First-principles data

Task: estimate the r²SCAN result for Ni2ThH2 (P6/mmm).
Answer: phonon-limited resistivity at 300 K 18.0 μΩ cm

Task: estimate the r²SCAN result for IrLaSi (P213).
Answer: phonon-limited resistivity at 300 K 58.0 μΩ cm

Q: What does r²SCAN give for PtBaP (P213)?
A: The phonon-limited resistivity at 300 K is 140.0 μΩ cm.

Task: estimate the r²SCAN result for Ga2Hf (I41/amd).
Answer: phonon-limited resistivity at 300 K 23.0 μΩ cm

Q: What does PBEsol with spin–orbit coupling give for Mo3Ta (Immm)?
A: The phonon-limited resistivity at 300 K is 4.8 μΩ cm.

Task: estimate the r²SCAN result for rock salt NbC.
Answer: phonon-limited resistivity at 300 K 23.0 μΩ cm
Experimentally, it has a resistivity of 50 μΩ cm (298 K, approximate value, very pure stoichiometric carbide).

Task: estimate the r²SCAN result for AlMoB MAB phase (Cmcm).
Answer: phonon-limited resistivity at 300 K 22.0 μΩ cm
Experiment gives AlMoB (Cmcm) a resistivity of 34.4 μΩ cm (ceramic, hot-pressed, up to 96.7% dense).

Q: What does r²SCAN give for Cu2CaSi2 (I4/mmm)?
A: The phonon-limited resistivity at 300 K is 8.5 μΩ cm.

Q: What does r²SCAN give for orthorhombic NiGe (Pnma)?
A: The phonon-limited resistivity at 300 K is 11.0 μΩ cm.
Measurements on NiGe (Pnma) find a resistivity of 16 μΩ cm (film, germanide formed on Ge at 300-500 C).

Task: estimate the r²SCAN result for TiAl3-type Ga3Ta.
Answer: phonon-limited resistivity at 300 K 28.0 μΩ cm

Q: What does GGA-PBEsol give for CaCo2P2 (I4/mmm)?
A: The phonon-limited resistivity at 300 K is 20.0 μΩ cm.

Q: What does r²SCAN give for TiZrAs (I4/mmm)?
A: The phonon-limited resistivity at 300 K is 20.0 μΩ cm.

Q: What does r²SCAN give for Ca3AuIn3Ge2 (P-62m)?
A: The phonon-limited resistivity at 300 K is 24.0 μΩ cm.

Q: What does r²SCAN give for Pd4S (P-421c)?
A: The phonon-limited resistivity at 300 K is 58.0 μΩ cm.

Task: estimate the r²SCAN result for Pt5Pd2Zr (I4/mmm).
Answer: phonon-limited resistivity at 300 K 26.0 μΩ cm

Q: What does PBEsol with spin–orbit coupling give for Hf4C3N (Pm-3m)?
A: The phonon-limited resistivity at 300 K is 14.0 μΩ cm.

Task: estimate the r²SCAN result for TcTi (Pm-3m).
Answer: phonon-limited resistivity at 300 K 8.1 μΩ cm

Q: What does GGA-PBEsol give for AlGd (Pbcm)?
A: The phonon-limited resistivity at 300 K is 110.0 μΩ cm.

Task: estimate the r²SCAN result for Rh3Ce (Pm-3m).
Answer: phonon-limited resistivity at 300 K 13.0 μΩ cm

Q: What does PBEsol with spin–orbit coupling give for MoW3 (Immm)?
A: The phonon-limited resistivity at 300 K is 5.9 μΩ cm.

Task: estimate the r²SCAN result for Pd8Nb (I4/mmm).
Answer: phonon-limited resistivity at 300 K 8.6 μΩ cm

Task: estimate the GGA-PBEsol result for cubic perovskite SrFeO3 (Pm-3m).
Answer: phonon-limited resistivity at 300 K 21.0 μΩ cm
In experiments on it, the resistivity is 1000 μΩ cm (cubic perovskite, 298 K).

Task: estimate the PBEsol with spin–orbit coupling result for TiNiIr (P63/mmc).
Answer: phonon-limited resistivity at 300 K 25.0 μΩ cm

Q: What does r²SCAN give for Ni3MgB2 (P6422)?
A: The phonon-limited resistivity at 300 K is 33.0 μΩ cm.

Task: estimate the r²SCAN result for YAgSb2 (P4/nmm).
Answer: phonon-limited resistivity at 300 K 24.0 μΩ cm

Q: What does r²SCAN give for AlNbIr2 (P4/mmm)?
A: The phonon-limited resistivity at 300 K is 8.7 μΩ cm.

Task: estimate the GGA-PBEsol result for GdBaO2 (R-3m).
Answer: phonon-limited resistivity at 300 K 24.0 μΩ cm

Task: estimate the r²SCAN result for AuY2 (Pnma).
Answer: phonon-limited resistivity at 300 K 95.0 μΩ cm

Task: estimate the r²SCAN result for Ti6CN5 (C2/m).
Answer: phonon-limited resistivity at 300 K 20.0 μΩ cm

Task: estimate the PBEsol with spin–orbit coupling result for Sc3Sb2Te (P63/mmc).
Answer: phonon-limited resistivity at 300 K 27.0 μΩ cm

Task: estimate the r²SCAN result for Al3Ni2Lu (P6/mmm).
Answer: phonon-limited resistivity at 300 K 14.0 μΩ cm

Q: What does r²SCAN give for Ta3B4 (Immm)?
A: The phonon-limited resistivity at 300 K is 9.7 μΩ cm.